We ran DFT-PBEsol on Sc4RhNi2Zn [R-3m] and found that its bulk modulus B is 115 GPa. When CaP2GeO6 [R-3] (constrained to the CaB2GeO6 lattice) is calculated with MACE-MPA-0 (machine-learned potential), the bulk modulus B is 188 GPa. When Zr6AuSn [Pm-3] is calculated with PET-OMAD-S (machine-learned potential), the bulk modulus B is 109 GPa. We ran MACE-MPA-0 (machine-learned potential) on Dy2FeRu3Si4 [C222] and found that its bulk modulus B is 133 GPa. When CdGa2PbAs4 [I-42m] is calculated with DFT-PBEsol, the bulk modulus B is 59 GPa. We ran SevenNet-l3i5 (machine-learned potential) on LaAu2GaO4 [C2/m] and found that its bulk modulus B is 100 GPa. We ran hybrid DFT (HSE06) on cadmium gallate (CdGa2O4) [R3m] and found that its bulk modulus B is 176 GPa. When Hf6InBi [Pm-3] is calculated with PET-MAD-S 1.6 (machine-learned potential), the bulk modulus B is 102 GPa. We ran MACE-MPA-0 (machine-learned potential) on TiAgZn2 [Fm-3m] and found that its bulk modulus B is 99 GPa. When YLuLa2O6 [P-3m1] is calculated with DFT-PBEsol, the bulk modulus B is 109 GPa. We ran MACE-MPA-0 (machine-learned potential) on MnAu4Zn3 [I4/mmm] and found that its bulk modulus B is 117 GPa. We ran PET-OMat-S (machine-learned potential) on VRuCoGa [P4mm] and found that its bulk modulus B is 195 GPa. When CoPtNi4Al8 [P2/m] is calculated with MACE-MPA-0 (machine-learned potential), the bulk modulus B is 145 GPa. We ran HSE06+D3 on SnTiBr6 [C2/m] and found that its bulk modulus B is 15 GPa. We ran DFT (r2SCAN) on Mn2In3 [P4/m] (remark: not the ground state) and found that its bulk modulus B is 56 GPa. When Ir2Ag3Cu2 [C2/m] is calculated with MACE-MPA-0 (machine-learned potential), the bulk modulus B is 127 GPa. When Y3ZrO [Pm-3m] is calculated with DFT-PBEsol, the bulk modulus B is 81 GPa. When Y3TiO [Pm-3m] (constrained to the Y3ZrO lattice) is calculated with DFT (r2SCAN), the bulk modulus B is 71 GPa. We ran PET-MAD-S 1.6 (machine-learned potential) on Hf3MoC3N [Amm2] and found that its bulk modulus B is 237 GPa. We ran DFT-PBEsol on NbTiN [P4/nmm] (constrained to the NbCrN lattice) and found that its bulk modulus B is 291 GPa. When In4P2AsSb [P3m1] is calculated with optPBE-vdW, the bulk modulus B is 47 GPa. When AuPd2In2 [I4mm] is calculated with PET-OMat-S (machine-learned potential), the bulk modulus B is 87 GPa. When La2Rh3Ag [R-3m] is calculated with DFT-PBEsol, the bulk modulus B is 134 GPa. We ran PET-MAD-S 1.6 (machine-learned potential) on RhSi2 [Fm-3m] (constrained to the RhGe2 lattice) and found that its bulk modulus B is 106 GPa. We ran PET-OMat-S (machine-learned potential) on Gd3Fe3AlGa2 [Amm2] and found that its bulk modulus B is 75 GPa. We ran PET-OMAD-S (machine-learned potential) on NbW2 [Fd-3m] (constrained to the ZrW2 lattice) and found that its bulk modulus B is 202 GPa. We ran MACE-MPA-0 (machine-learned potential) on Pd2AgSn [P4/mmm] and found that its bulk modulus B is 106 GPa. When Hf2IrAl5 [C2/m] is calculated with PET-OMat-S (machine-learned potential), the bulk modulus B is 120 GPa. We ran MACE-MPA-0 (machine-learned potential) on Zr3Ni3Al2Ga [Amm2] and found that its bulk modulus B is 135 GPa. When Ca7Bi3O2 [I4/mmm] is calculated with DFT (r2SCAN), the bulk modulus B is 44 GPa. We ran MACE-MPA-0 (machine-learned potential) on Ni5InCu4Bi2 [Cm] and found that its bulk modulus B is 110 GPa. We ran DFT-PBEsol on Ba2MgS3 [P-3m1] and found that its bulk modulus B is 53 GPa.